Q: What does PBEsol give for tetragonal CoRh4 [I4/m, No. 87] (remark: without LO-TO splitting)?
A: The highest zone-center phonon is 237 cm⁻¹.